DFT results

Within RPBE//rev-vdW-DF2, the reaction HCOOH* → CHOH* + O* on Ru(0001) precovered with 1.3 cod per nm² (1.59 nm² cell, cod: 1,5-cyclooctadiene) is found to have an E$_{a}$ from the adsorbed reactant of 0.85 eV.

CCCH$_{2}$CC(O)O* dissociation into CCH$_{2}$CC(O)O* and C* on Ir(100) was studied in r2SCAN+rVV10//rev-vdW-DF2 (remark: the same calculation in rev-vdW-DF2 missed its lab check), where its E$_{a}$ from the adsorbed reactant equals 0.82 eV.

RhCl(PF3)2(ads) → Rh(PF3)2(ads) + Cl(ads) on Rh(111) at an O precoverage of 5.1 nm⁻² (1.57 nm² cell) was studied in r2SCAN+rVV10//rev-vdW-DF2 (remark: the same calculation in rev-vdW-DF2 missed its lab check on clean surfaces' barriers; the barrier may be too high, as the path starts above the reactants' lowest state; the slab's lower magnetic state isn't used), where its E$_{a}$ from the adsorbed reactant equals 0.46 eV, its TS energy vs. gas-phase reactant equals -2.63 eV and its E$_{TS}$(covered) − E$_{TS}$(clean), both relative to the gas phase equals 1.03 eV.

Within RPBE//rev-vdW-DF2, the reaction CH3CH2I* → CH3CHI* + H* on Mo(110) precovered with 3.6 PF3 per nm² (1.12 nm² cell) (remark: the path may rise further; only an estimate, as no saddle converged; further bonds break past the saddle; the top lies below the separated reactants or products) is found to have an E$_{a}$ from the adsorbed reactant of 1.02 eV and a reverse reaction barrier with respect to separately adsorbed products of -0.52 eV.

Within optB88-vdW//rev-vdW-DF2, the elementary step SiHCl$_{3}$* → SiCl$_{3}$* + H* on CoSi$_{2}$(111) (Si termination) with N,N'-diisopropylacetamidinate pre-adsorbed at 1.3 per nm² (1.49 nm² cell, iPr-amd: N,N'-diisopropylacetamidinate) (remark: the same calculation in rev-vdW-DF2 missed its lab check on clean surfaces' barriers) is found to have an E$_{a}$ from the adsorbed reactant of 0.91 eV and a TS energy vs. gas-phase reactant of 0.33 eV.

the reaction CH3N(CH)CH* → CH3NCH* + CH* on Al/Ru-terminated RuAl(110) was studied in r2SCAN+rVV10//rev-vdW-DF2 (remark: the same calculation in rev-vdW-DF2 missed its lab check; the slab's lower magnetic state isn't used), where its E$_{a}$ from the adsorbed reactant equals 0.52 eV.

the step SiF$_{3}$CH$_{3}$* → CH$_{3}$* + SiF$_{3}$* on the tetragonal polymorph of MoSi$_{2}$, (110) facet, Mo/Si-terminated was studied in rev-vdW-DF2 (remark: this method missed its lab check; DFT didn't follow the whole path), where its E$_{a}$ from the adsorbed reactant equals 0.88 eV and its TS energy vs. gas-phase reactant equals 0.48 eV.

Within rev-vdW-DF2, Ti(CH$_{3}$CH(CH$_{3}$)O)3(a) → Ti(CH$_{3}$CH(CH$_{3}$)O)2(a) + CH$_{3}$CH(CH$_{3}$)O(a) on Ti$_{5}$Si$_{3}$(0001), Si/Ti-terminated (remark: this method missed its lab check; the program warned about an electronic state) is found to have an E$_{a}$ from the adsorbed reactant of 0.58 eV.